crystal; space group; system; method; remark; work function φ [eV]
Ti4VN4; I4/m; (001) surface, 6.3 Å film; PBEsol+SOC; -; 3.1
intermetallic Zr2Ni3Sn2; R3m; (11-20) face, film 4.3 angstroms in thickness; r2SCAN meta-GGA; -; 4.1
intermetallic Mn2IrAl; F-43m; (110) face, film 8.3 angstroms in thickness; DFT (PBEsol); doubtful; 4.8
magnesium scandium germanide (MgSc2Ge2); P4/mbm; (100) face, film 13.9 angstroms in thickness; DFT (PBEsol); -; 3.3
intermetallic TiPd2; -; (001)-oriented slab, approx. thickness 9 Å, Au instead of the outermost Pd; DFT (PBEsol); -; 5.2
CoCu4Al5; C2/m; (100) surface, 15.0 Å film; r2SCAN meta-GGA; -; 4.2
Co5Pd; P4/mmm; (110) surface, 5.4 Å film; DFT (PBEsol); -; 4.9
Nb2CuSi2; Immm; (100) surface, 5.5 Å film; HSE06 hybrid DFT; -; 4.4